DFT results

A15 Nb₃Si (Pm3̄n), Mn-on-Si substitution, 25% Mn by mBEEF -> near-Fermi-level density of states (DOS, window half-width ≈ 0.4 eV) 0.852 states/eV per atom
Sn₅Te₇ (P3̄m1) by rev-vdW-DF2 -> near-Fermi-level density of states (DOS, window half-width ≈ 0.4 eV) 0.528 states/eV per atom
RuNi₂Pt₂Pd (I4̄m2) by DFT (r2SCAN) -> near-Fermi-level density of states (DOS, window half-width ≈ 0.4 eV) 1.197 states/eV per atom, spin polarisation of the electronic states near the Fermi level -29.04 %, maximum local spin moment 0.801 μ_B
Heusler FeCo₂Ge (Fm3̄m), Zn-on-Co substitution, 1 in 16 by rMS-RPBEl (remark: doubtful: the average over energy may be far from the value at the Fermi level itself, and can even change the other way) -> near-Fermi-level density of states (DOS, window half-width ≈ 0.4 eV) 0.635 states/eV per atom, spin polarisation of the electronic states near the Fermi level -50.56 %
FeCo4Ni7 (P-1) by HSE03 -> near-Fermi-level density of states (DOS, window half-width ≈ 0.4 eV) 0.331 states/eV per atom, spin polarisation of the electronic states near the Fermi level -31.18 %, maximum local spin moment 3.353 μ_B
PdIn (C2/m), Hg-on-In substitution (next to 5 In and 6 Pd), 1 in 15 by hybrid DFT (HSE06) -> near-Fermi-level density of states (DOS, window half-width ≈ 0.4 eV) 0.311 states/eV per atom
La₂PtGe₃ (Pmm2), Sr-on-La substitution (next to 8 Ge and 4 Pt), 1 in 8 by BEEF-vdW -> near-Fermi-level density of states (DOS, window half-width ≈ 0.4 eV) 0.467 states/eV per atom
Pd₂InSb (P6̄m2), Sn-on-In substitution, 1 in 8 by DFT (LDA) -> near-Fermi-level density of states (DOS, window half-width ≈ 0.4 eV) 0.490 states/eV per atom
TiTaW₂ (F4̄3m) by DFT (r2SCAN) -> near-Fermi-level density of states (DOS, window half-width ≈ 0.4 eV) 1.051 states/eV per atom
Ba₂AuTe₂F₂ (P4̄m2) by DFT-PBEsol -> near-Fermi-level density of states (DOS, window half-width ≈ 0.4 eV) 0.416 states/eV per atom
ordered SrMg₀.₅Zn₀.₅ (Fm3̄m) by r2SCAN+D3(BJ) -> near-Fermi-level density of states (DOS, window half-width ≈ 0.4 eV) 0.761 states/eV per atom
Ti₅P₃ (P6₃/mcm), neutral P-site vacancy, 32-atom cell by DFT (r2SCAN) -> near-Fermi-level density of states (DOS, window half-width ≈ 0.4 eV) 0.794 states/eV per atom
TiNi₅Cu₂ (I4/mmm) by DFT (r2SCAN) -> near-Fermi-level density of states (DOS, window half-width ≈ 0.4 eV) 0.827 states/eV per atom
Zr₂Nb₂C₃ (R3m) by DFT-PBEsol -> near-Fermi-level density of states (DOS, window half-width ≈ 0.4 eV) 0.486 states/eV per atom
Cu₅Si (Cm) by HISS -> near-Fermi-level density of states (DOS, window half-width ≈ 0.4 eV) 0.210 states/eV per atom
Ca₄InSnGe₄ (P4/m) by MS2 -> near-Fermi-level density of states (DOS, window half-width ≈ 0.4 eV) 0.400 states/eV per atom